Calculated properties

SiGe (F-43m) with Bi on 6.25% of the Ge sites (1.5×10²¹ cm⁻³) (ordered alloy, periodic array of neutral dopants, at the undoped r2SCAN lattice, no spin-orbit coupling) was studied in LAK on r2SCAN geometries (remark: the same calculation in HSE06 missed its lab check), where its computed energy gap change due to doping, between the band edges of host character equals -0.120 eV.

the NH$_2$ + O → NH + OH reaction with all species adsorbed on N/Ti-terminated TiN(100) was studied in optB88-vdW//rev-vdW-DF2 (remark: not checked against measurements), where its surface reaction energy ΔE, each adsorbate in its own cell equals 0.65 eV.